Computed values

rock-salt BaSe [Fm-3m]; HSE06; theoretical smallest direct gap: 3.020 eV [measured: smallest direct gap = 3.66 eV (NaCl structure, 2 K, at X)]
3C-silicon carbide, +2.4% uniaxial strain along [110]; PBE; theoretical smallest direct gap: 4.343 eV [measured: unstrained SiC (cubic, F-43m): smallest direct gap = 6.0 eV (300 K)]
Y2O2S [P-3m1], on the lattice of La2O2S; GW (G0W0@PBE); theoretical smallest direct gap: 4.024 eV
monoclinic GaAl2P2Sb [Cm, #8], on the lattice of GaAl2P2As; HSE06@PBE; theoretical smallest direct gap: 1.166 eV
half-Heusler ZrNiGe [F-43m, #216]; PBEsol; theoretical smallest direct gap: 0.977 eV
tetragonal platinum(II) sulfide, -3% biaxial strain in the (001) plane; PBE; theoretical smallest direct gap: 0.225 eV [measured: unstrained PtS (P42/mmc): band gap = 0.64 eV (thermal gap)]
monoclinic gallium(III) sulfide (Ga2S3) [C2/m, #12]; HSE06@PBE; theoretical smallest direct gap: 1.500 eV [measured: Ga2S3 (Cc): band gap = 3.2 eV]
hexagonal ordered Ge0.5Si0.5C [P-6m2, #187], +0.75% shear strain between [11-20] and [0001]; HSE06@PBE; theoretical smallest direct gap: 2.310 eV
trigonal magnesium antimonide (Mg3Sb2) [P-3m1, #164]; PBE; theoretical smallest direct gap: 1.139 eV
trigonal ScYGaN3 [P3m1, #156]; GW (G0W0@PBEsol); theoretical smallest direct gap: 2.638 eV
rock salt strontium selenide [Fm-3m, #225]; HSE06; theoretical smallest direct gap: 3.687 eV [measured: smallest direct gap = 4.47 eV (NaCl structure, 2 K, at X)]
rhombohedral ZrSiC2 [R3m, #160], at 10 GPa; PBE0@PBE; theoretical smallest direct gap: 2.420 eV